Crystal; Space group; Case; Functional; Remark; Result
Br₆Ca₂Cd; C2/m; -; HSE06+D3(BJ); -; formation energy from the elements -2.03 eV atom⁻¹
GaPt₂SbZr₂; I4̄2d; under uniaxial strain of +2.4% in the [110] direction, other dimensions fixed; DFT (PBEsol); doubtful; "ε∞ (isotropic average) 18.06; mean long-wavelength refractive index 4.250"